Simulation summary

[HSE06] HfZrO4 in Pc, Ag on Hf's site, polar orthorhombic phase, Hf and Zr in alternate (001) planes, charge 0, spin 1/2, about C1 symmetry, nucleus: O with 2 Hf at 2.10 to 2.14 Å, 1 Zr at 2.19 Å and 1 O at 2.20 Å, 2.2 Å from the atom with the most spin: local p-channel spin population (PAW-sphere projection) = 0.300 electrons